1. gaseous [Hf(NH2)4]2: PBE0-D3(BJ) permanent dipole moment 1.82 D, HOMO energy level -6.39 eV, computed E$_{gap}$ (HOMO-LUMO) 5.77 eV, zero point energy 532.5 kJ/mol, standard entropy S° at 298 K 594 J/(mol K), wavenumber of the strongest IR-active mode in the harmonic approximation 629 cm^-1
2. the gas-phase dissociation SiCl3(SH) → SiCl3 + SH: ωB97M-V//ωB97X-D3(BJ) (remark: not checked against measurements) bond cleavage energy at 0 K 3.86 eV
3. β-carborundum, K at the C position (K$_\text{C}$): r²SCAN (remark: the spin is unsure) number of singly occupied orbitals in the +4 charge state 1, number of singly occupied orbitals in the +3 charge state 0.0, number of singly occupied orbitals in the +2 charge state 1, number of singly occupied orbitals in the 0 charge state 1, K local moment for q = +4 (PAW sphere) 0.03 μ_B, K local moment for q = +2 (PAW sphere) 0.02 μ_B
4. rhombohedral-stacked WSe$_2$ bilayer in the AbA BcB configuration, stacking sequence read from the bottom up, capital letters denote anions: rev-vdW-DF2 with spin-orbit coupling (remark: not checked against measurements) valence-band maximum (VBM) at K vs. vacuum above the slab -5.085 eV, fraction of the VBM probability density in layer 1 from the bottom 1 %, fraction of the VBM probability density in layer 2 from the bottom 99 %, energy of the conduction band bottom at 0.56 of the Γ-to-K line with the top-side vacuum level set to zero -4.014 eV, proportion of the conduction-band-edge state localised in layer 1 from the bottom 60 %, proportion of the conduction-band-edge state localised in layer 2 from the bottom 40 %
5. otherwise H-covered Si(001)-2×1, band of the Ge-Si stretch of SiH3 bonded to Ge (2 modes per cell) at the reacting site after the step Si2H6(g) → SiH3* + SiH3* (at the two atoms of one dimer (bare Ge and bare Ge)), 2.4 nm² cell: r2SCAN+rVV10 (remark: not checked against measurements; this method's intensities are noisy on Si and Ge, and weak ones by twofold or more; the product may have lower forms) infrared intensity I$_⊥$ (per cell, field perpendicular to the surface plane) 0.0 km/mol
6. Cu (111), bare, reaction C2F3O2* → CF3* + CO2 at a full inhibitor layer of CF3COOH (bound by CF3COOH → C2O2F3* + ½ H2; 6.1 per nm²), slab cell with a surface area of 1.48 nm²: transition-state theory on r2SCAN+rVV10 (remark: this method missed its lab check on layers' densities and losses; other bonds change too; with estimated vibrations) Arrhenius activation energy E$_a$,f of the forward step, T = 250 °C 2.62 eV, forward log10 A (A in s⁻¹, 250 °C) 13.2, decadic logarithm of the rate constant for the forward step in s⁻¹ at 250 °C -12.1, log10 of the reverse rate constant in s⁻¹ at 250 °C 7.3
7. amorphous mixed oxide of indium, gallium and zinc in the atomic proportions 2:1:1, O atom (bonded to 2 In and 1 Zn; 3.99 Å from the defect) at interstitial H (charge -1; as H on metal; nearest metals Zn at 1.7 Å, In at 2.0 Å, Ga at 2.7 Å, In at 3.2 Å and In at 3.3 Å): r²SCAN (remark: not checked against measurements; a learned potential made the glass; usually not the lowest form at this charge; without the cell's charged background, about 0.2 eV higher per unit of positive charge; with the core hole its sign may differ) O 1s binding energy shift without final-state effects, relative to the O average in the defect-free film -0.25 eV, O 1s BE shift (initial state only, same atom, defective minus pristine) -0.01 eV
8. zinc-blende boron nitride: HSE06 d_N–B (4 nearest B) 1.56 Å, N–B bond-stretching force constant (4 nearest B neighbours) 10.5 eV/Å²
9. CHC adsorbed on Ru(0001) precovered with 11.8 O per nm², 1.02 nm² cell: RPBE//rev-vdW-DF2 (remark: the same calculation in rev-vdW-DF2 missed its lab check on clean surfaces) E$_f$ (vs. CH$_4$(g), H$_2$(g)) 4.47 eV, adsorption energy difference from the bare surface (positive if weaker) 1.89 eV
10. β-Si$_3$N$_4$(0001) with 6.0 × 10^14 cm⁻² NH$_2$ and 6.0 × 10^14 cm⁻² NH, etch step (*N)2(*NH)Si(NH2) + HBr(g) → (*N)2(*NH)SiBr + NH3(g) (HBr replacing NH2), A = 1.50 nm² per surface cell: r2SCAN+rVV10 length of the newly formed Si-Br bond in the product 2.29 Å
11. amorphous indium zinc oxide with an atomic In:Zn ratio of 1:5, O atom (bonded to 1 In and 3 Zn at 1.97 to 2.17 Å), quenched sample no. 1, free of defects: LAK on r2SCAN geometries (remark: such values missed their lab check; a learned potential made the glass) NQCC C_Q for ¹⁷O -1.64 MHz
12. cobalt monosilicide (space group P2$_1$3, cubic), free-standing 1.1 nm thick (100) film, 20 at. layers, each face Co/Si-term. and cut 0.87 Å above next Co/Si layer, ordered F(ads) on top face, 5.2 at./nm², T = 300 K, I ∥ higher-conductance in-plane <100>, atomic-sphere-projected: r²SCAN (remark: magnetic here, unlike the bulk, perhaps spuriously; functionals differ widely on its moments) G$_{layer}$/G$_{total}$ (ballistic, layer 6 from the top, Si) 0.3 %, G$_{layer}$/G$_{total}$ (ballistic, layer 7 from the top, Si) 0.6 %, G$_{layer}$/G$_{total}$ (ballistic, layer 8 from the top, Co) 6.5 %, G$_{layer}$/G$_{total}$ (ballistic, layer 9 from the top, Co) 8.3 %, G$_{layer}$/G$_{total}$ (ballistic, layer 10 from the top, Si) 0.4 %, G$_{layer}$/G$_{total}$ (ballistic, layer 11 from the top, Si) 0.5 %
13. product complex of the vapor-phase ligand redistribution TaI$_5$ + AlH$_3$ → TaHI$_4$ + AlH$_2$I, 2S+1 = 1: ωB97M-V//ωB97X-D3(BJ) (remark: not checked against measurements) H − H(separated reactants) at 298 K -180.1 kJ/mol
14. thermal ALD of TiSi2 on Si-terminated C54-TiSi2(111) from Ti(CH3)2Cp2, then SiH4, then H2, doses: 10 Pa for 2 s then 100 Pa for 10 s then 100 Pa for 10 s, with 5 s purges: a mean-field microkinetic model on RPBE//rev-vdW-DF2 (worse than guessing on published processes) (remark: this model missed its lab check; the model has no sink for the precursor's carbon, so any that stays limits growth; saturation is unsure, as dense layers rebuild the surface; no growth of TiSi2; that may be false, as this functional puts deposition too far uphill) net per-cycle Si growth at 400 °C 0.00 atoms/nm², net per-cycle Ti growth at 400 °C 0.00 atoms/nm²
15. CoSi$_2$(111) (bare, Si-Co-Si termination), Si atom (bonded to 3 H and N; one of 3 alike) of intact adsorbed trisilylamine, coverage 0.91 × 10¹⁴ cm⁻²: PBEsol ΔSCF on r2SCAN+rVV10 geometries (remark: its lab check passed, but had no case like this; at best metastable, as a reacted form is lower) Si 2p3/2 core-electron binding energy (CEBE) from E$_F$ on a scale anchored to one measured line 101.06 eV, Si 2p3/2 CLS relative to the substrate component 1.48 eV
16. molybdenum (space group Im$\bar{3}$m, cubic), Mo vacancy at the top of the slip by 1/2[1-11] on (110): r²SCAN (remark: not checked against measurements) segregation energy at the site closest to the fault plane (negative = bound) -0.801 eV